Ru₃PtCu₂Al₆ (#107) by DFT (r2SCAN) → near-Fermi-level density of states (DOS, window half-width ≈ 0.4 eV) 0.285 states/eV per atom, maximum phonon frequency at Γ (simulation cell) 408.6 cm⁻¹
Ti₃Ta₆MoW₂ (#71) by DFT (LDA) → near-Fermi-level density of states (DOS, window half-width ≈ 0.4 eV) 1.176 states/eV per atom
BaZn2P2 (Fmmm) by DFT (PBEsol) → near-Fermi-level density of states (DOS, window half-width ≈ 0.4 eV) 0.321 states/eV per atom, maximum phonon frequency at Γ (simulation cell) 262.8 cm⁻¹
CrAu5 (Cmmm), -0.75% biaxial strain in the (001) plane by DFT (LDA) → near-Fermi-level density of states (DOS, window half-width ≈ 0.4 eV) 0.460 states/eV per atom, maximum local spin moment 3.561 μ_B
ordered NbRh₂Zn₀.₅Hg₀.₅ (#65) by DFT (r2SCAN) → near-Fermi-level density of states (DOS, window half-width ≈ 0.4 eV) 0.396 states/eV per atom, maximum phonon frequency at Γ (simulation cell) 228.5 cm⁻¹, alloy formation enthalpy from the I4/mmm parent compounds NbRh₂Zn and NbRh₂Hg 13.15 meV atom⁻¹
MgMn₄Sn (#216) by DFT (PBEsol) → near-Fermi-level density of states (DOS, window half-width ≈ 0.4 eV) 1.361 states/eV per atom
VMo₂AlC₂ (#194) by hybrid DFT (HSE06) → near-Fermi-level density of states (DOS, window half-width ≈ 0.4 eV) 0.469 states/eV per atom
Hf₃ScTi₄P₄ (#107) by DFT (LDA) → near-Fermi-level density of states (DOS, window half-width ≈ 0.4 eV) 0.561 states/eV per atom
La6P2Se3S (C2) by vdW-DF-C09 → near-Fermi-level density of states (DOS, window half-width ≈ 0.4 eV) 0.471 states/eV per atom
La₃ZnIn₂ (#123) by BEEF-vdW → near-Fermi-level density of states (DOS, window half-width ≈ 0.4 eV) 0.927 states/eV per atom
Ti₅Al (#65) by r²SCAN+SOC → near-Fermi-level density of states (DOS, window half-width ≈ 0.4 eV) 1.180 states/eV per atom
Cu2ZrTe3 (C2/m), at 2 GPa by r²SCAN+rVV10+SOC → near-Fermi-level density of states (DOS, window half-width ≈ 0.4 eV) 0.109 states/eV per atom
HgBiSb (#156) by WC → near-Fermi-level density of states (DOS, window half-width ≈ 0.4 eV) 0.332 states/eV per atom
Ca₂Pt₅AuAl₄ (#65), +1.5% strain applied along the [001] axis by DFT (PBEsol) (remark: doubtful) → near-Fermi-level density of states (DOS, window half-width ≈ 0.4 eV) 0.321 states/eV per atom, energy relative to the unstrained structure 2.725 meV atom⁻¹
TaNb₂As₅ (#36) by DFT (r2SCAN) → near-Fermi-level density of states (DOS, window half-width ≈ 0.4 eV) 0.526 states/eV per atom
TiCoS₂ (#162) by r²SCAN+rVV10 → near-Fermi-level density of states (DOS, window half-width ≈ 0.4 eV) 0.418 states/eV per atom, near-E_F spin polarization 83.36 %, maximum local spin moment 1.940 μ_B
CaHf₂Ir₂ (#69) by HSE12s → near-Fermi-level density of states (DOS, window half-width ≈ 0.4 eV) 0.515 states/eV per atom
ordered In₀.₂₅Ga₀.₂₅Al₀.₅Sb₀.₇₅As₀.₂₅ (#8) by optB88-vdW → near-Fermi-level density of states (DOS, window half-width ≈ 0.4 eV) 0.467 states/eV per atom
W2Mo4Co3Ru (Amm2) by r²SCAN+rVV10 → near-Fermi-level density of states (DOS, window half-width ≈ 0.4 eV) 0.762 states/eV per atom, near-E_F spin polarization -38.76 %, maximum local spin moment 1.635 μ_B
Mg₂NbPb (#12) by DFT (r2SCAN) → near-Fermi-level density of states (DOS, window half-width ≈ 0.4 eV) 0.584 states/eV per atom, maximum phonon frequency at Γ (simulation cell) 290.6 cm⁻¹
ordered Cd₀.₇₅Hg₀.₂₅SbAs (#160) by AM05 → near-Fermi-level density of states (DOS, window half-width ≈ 0.4 eV) 0.385 states/eV per atom
Co₃Ir₃Ni₂Si₄ (#121) by r²SCAN+rVV10 → near-Fermi-level density of states (DOS, window half-width ≈ 0.4 eV) 0.779 states/eV per atom, alloy formation enthalpy from the P4̄m2 parent compounds Ir₃NiSi₂ and Co₃NiSi₂ 26.63 meV atom⁻¹
ScInZr4N6 (C2/m) by hybrid DFT (HSE06) → near-Fermi-level density of states (DOS, window half-width ≈ 0.4 eV) 0.176 states/eV per atom
Sc₂MnRu₂Sn (#12) by hybrid DFT (HSE06) → near-Fermi-level density of states (DOS, window half-width ≈ 0.4 eV) 0.223 states/eV per atom, near-E_F spin polarization 15.45 %, maximum local spin moment 4.171 μ_B, alloy formation enthalpy from the P3̄m1 parent compounds Sc₂Ru₃Sn and Sc₂Mn₃Sn -49.68 meV atom⁻¹
TiMo₃S₄Te₄ (#156), -0.5% strain applied along the [112̄0] axis by rVV10 → near-Fermi-level density of states (DOS, window half-width ≈ 0.4 eV) 0.399 states/eV per atom, energy relative to the unstrained structure 0.127 meV atom⁻¹, stress along the uniaxial loading direction (positive for tension) -0.440 GPa
Hf₂AlN (#12) by DFT (r2SCAN) → near-Fermi-level density of states (DOS, window half-width ≈ 0.4 eV) 0.345 states/eV per atom
NbVBr₆ (#139) by DFT (PBEsol) → near-Fermi-level density of states (DOS, window half-width ≈ 0.4 eV) 0.720 states/eV per atom, maximum phonon frequency at Γ (simulation cell) 225.9 cm⁻¹
hexagonal vanadium diboride by DFT (r2SCAN) → near-Fermi-level density of states (DOS, window half-width ≈ 0.4 eV) 0.372 states/eV per atom, direction-averaged Drude plasma frequency 6.146 eV, ħω_p,ab 5.793 eV, unscreened plasma frequency along c 6.797 eV, mean ρ_0 × λ over crystal directions 7.257 10⁻¹⁶ Ω m², basal-plane ρλ 7.955 10⁻¹⁶ Ω m²
ordered W₀.₅Mo₀.₅Si₁.₂₅Ge₀.₇₅ (#107) by DFT (PBEsol) → near-Fermi-level density of states (DOS, window half-width ≈ 0.4 eV) 0.170 states/eV per atom, polycrystalline shear modulus in the Voigt-Reuss-Hill approximation 178.6 GPa, modulus of elasticity (Hill average) 417.4 GPa, maximum phonon frequency at Γ (simulation cell) 408.3 cm⁻¹, alloy formation enthalpy from the P4/mmm parent compounds WMoGe₄ and WMoSi₄ 20.27 meV atom⁻¹, polycrystalline Poisson's ratio ν (Hill average) 0.168
B2 MgAg (Pm-3m) by DFT (PBEsol) → near-Fermi-level density of states (DOS, window half-width ≈ 0.4 eV) 0.292 states/eV per atom, maximum phonon frequency at Γ (simulation cell) 255.8 cm⁻¹
ordered Sr₀.₅Ca₀.₅Sb₂ (#2), under biaxial strain of -0.5% in the (001) plane by AM05 → near-Fermi-level density of states (DOS, window half-width ≈ 0.4 eV) 0.318 states/eV per atom
TaMoCoPt (P-1) by DFT (PBEsol) → near-Fermi-level density of states (DOS, window half-width ≈ 0.4 eV) 0.748 states/eV per atom